[r2SCAN on HSE06 geometries] baddeleyite-type HfO2, Lu–Al defect pair (LuHf–AlHf), charge -1, spin 1/2, about C1 symmetry, nucleus: Hf with 7 O at 2.03 to 2.28 Å, 3.72 Å from the atom with the most spin (remark: this charge is never the stable one; the isotropic part lacks core polarization): isotropic hyperfine coupling constant of ¹⁷⁷Hf = -5.69 MHz, axial part (A∥ − A_iso)/2 of the ¹⁷⁷Hf hyperfine tensor = 0.99 MHz
[DD-PBE0 on HSE06 geometries] ordered Hf0.5Zr0.5O2 [Pc, no. 7], Ta–La defect pair (TaHf–LaHf), polar orthorhombic phase, Hf and Zr in alternate (001) planes, charge -1, spin 1/2, about C1 symmetry, nucleus: Hf with 7 O at 2.04 to 2.27 Å, 5.11 Å from the atom with the most spin (remark: hardly checked against measurements for such a metal; the isotropic part lacks core polarization): isotropic hyperfine coupling constant of ¹⁷⁷Hf = 1.25 MHz, axial part (A∥ − A_iso)/2 of the ¹⁷⁷Hf hyperfine tensor = 0.03 MHz